Computed values

harmonic transition-state theory on optB88-vdW//rev-vdW-DF2 predicts that Ir(acac)3* → Ir(acac)2* + acac* on H-precovered Ir(211) (5.5 H/nm²) (1.82 nm² cell, acac: acetylacetonate) (remark: the same calculation in rev-vdW-DF2 missed its lab check on clean surfaces' barriers; any barrier to entering the layer is left out; DFT didn't follow the whole path; may be too fast, as any rise to the separated fragments isn't counted) has a log10 of the reaction probability per collision from the gas (300 °C, if the layer doesn't block it) of -0.2.